## PrCoCdIn3 (Cmcm)
DFT (PBE) results
enthalpy of formation: -0.26 eV atom⁻¹

## K3Mn2FeF9 (P63/mmc)
PBE+U results
enthalpy of formation: -2.93 eV atom⁻¹

## AgAuO2 (P-3m1)
MACE-MPA-0 (machine-learned potential) results
enthalpy of formation: 0.04 eV atom⁻¹

## TaWCrC (P-3m1), P-3m1 site ordering, fraction of unlike pairs = 17%
MACE-MPA-0 (machine-learned potential) results
enthalpy of formation: 0.02 eV atom⁻¹

## Cd3S2Se (Cm)
r2SCAN meta-GGA results
enthalpy of formation: -0.78 eV atom⁻¹

## Mg14AlSb (P-6m2)
DFT (PBE) results
enthalpy of formation: -0.02 eV atom⁻¹

## HfZrTaNb2N5 (Imm2)
SevenNet-l3i5 (machine-learned potential) results
enthalpy of formation: -1.28 eV atom⁻¹

## Pb2SnTiO6 (P4/mmm)
DFT (PBEsol) results
enthalpy of formation: -1.92 eV atom⁻¹

## ditungsten nitride (R-3m)
DFT (PBE) results
enthalpy of formation: -0.08 eV atom⁻¹
observed: W2N (Fm-3m): formation enthalpy -17 kcal/mol (298 K)

## indium monoiodide (F-43m)
r2SCAN meta-GGA results
enthalpy of formation: -0.47 eV atom⁻¹
observed: InI (orthorhombic, Cmcm): formation enthalpy -115.9 kJ/mol (298 K)

## ordered Sc0.75Al0.25N (Cmmm)
DFT-LDA results
remark: doubtful: it includes the strain energy of another functional's geometry
enthalpy of formation: -2.09 eV atom⁻¹

## Ge2ZrSnO6 (P4/mmm)
DFT (PBE) results
enthalpy of formation: -1.55 eV atom⁻¹

## ordered Hf0.5Zr0.5S2 (I41/a)
PET-OMAD-S (machine-learned potential) results
enthalpy of formation: -1.39 eV atom⁻¹

## Li2HfCoP2 (P-4m2)
WC results
enthalpy of formation: -0.72 eV atom⁻¹

## In4GaBN6 (Cm)
PET-MAD-S 1.6 (machine-learned potential) results
enthalpy of formation: -0.27 eV atom⁻¹

## CaSb2TiS6 (R3)
SevenNet-l3i5 (machine-learned potential) results
enthalpy of formation: -0.89 eV atom⁻¹

## KNb4O5F (P4/mmm)
SevenNet-l3i5 (machine-learned potential) results
enthalpy of formation: -2.26 eV atom⁻¹

## Cs2Se3 (Cmc21)
DFT (PBEsol) results
enthalpy of formation: -0.84 eV atom⁻¹

## Al2SeTe2 (R-3m)
DFT-LDA results
enthalpy of formation: -0.49 eV atom⁻¹

## ZrTiSiGe (Pmmm)
PET-OMAD-S (machine-learned potential) results
enthalpy of formation: -0.58 eV atom⁻¹

## VMoN2 (P-6m2)
MACE-MPA-0 (machine-learned potential) results
enthalpy of formation: -0.64 eV atom⁻¹

## B2Al3P2As3 (Imm2)
revTPSS results
enthalpy of formation: -0.13 eV atom⁻¹

## Ba2Pd4PSi3 (P4mm)
PW91 results
remark: doubtful: it includes the strain energy of another functional's geometry
enthalpy of formation: -0.72 eV atom⁻¹

## SrCuCrF6 (P-31c)
PBE+U results
enthalpy of formation: -3.02 eV atom⁻¹